{"formula": "vanadium cobalt tin silicide (V4Co4SnSi3)", "sg": "P-43m", "xc": "GGA-PBE", "remark": "doubtful", "average high-frequency dielectric constant": 29.71, "directionally averaged long-wavelength refractive index": 5.450}
{"formula": "titanium vanadium silicide (TiVSi4)", "sg": "P2/c", "xc": "PET-OMat-S (machine-learned potential)", "B0 [GPa]": 154}